DFT results

At the r2SCAN shifted to the HSE06 gap level, the sodium boride NaB$_{15}$ (#24) shows an a-axis refractive index at 589 nm of 3.19, a b-axis refractive index at 589 nm of 3.07 and a RI at 589 nm (along c) of 2.89. According to r²SCAN, intermetallic Fe$_{2}$RhPt (#123) has an interband imaginary permittivity ε″ at 3 eV of 20 and an interband imaginary permittivity ε″ at 5 eV of 6.3.